DFT results

Compound; System; Method; mh* (harmonic average over directions) [mₑ]
SnSSe; 2D form; MS2; 0.391